Calculated properties

Task: estimate the DFT (r2SCAN) result for BaZn2V2O8 (P-3).
Answer: shear modulus 20.1 GPa, modulus of elasticity in tension 55.3 GPa, Poisson's ratio 0.37, density ρ 3.80 g/cm3, bulk modulus B 72.2 GPa and A^U 0.47

Task: estimate the r2SCAN+rVV10 result for CuAuIn₂Te₄ (I4̄, #82).
Answer: shear modulus 18.1 GPa, modulus of elasticity in tension 48.7 GPa, Poisson's ratio 0.34, density ρ 6.65 g/cm3, bulk modulus B 51.9 GPa and A^U 0.84

Task: estimate the DFT (r2SCAN) result for 3R-CuScO₂.
Answer: shear modulus 49.4 GPa, modulus of elasticity in tension 134 GPa, Poisson's ratio 0.35, density ρ 4.59 g/cm3, bulk modulus B 143 GPa and A^U 3.1

Q: What does r2SCAN+U give for MgCo₅(P₂O₇)₄ (P1̄, #2)?
A: The shear modulus is 24.4 GPa, the modulus of elasticity in tension is 62.2 GPa, the Poisson's ratio is 0.27, the density ρ is 3.04 g/cm3, the bulk modulus B is 40.3 GPa and the A^U is 1.2.